Computed values

formula; space group; theory; remark; ω_max(Γ) [cm-1]
Mg2BiN; R-3m; DFT (PBEsol); without LO-TO splitting; 456
La6GaSb2; P-62m; DFT (PBEsol); without LO-TO splitting; 190
La8AgCu2; C2/m; PET-MAD-S 1.6 (machine-learned potential); without LO-TO splitting; 139
Cs2CuMnCl6; I4/mmm; DFT (PBEsol); without LO-TO splitting; 333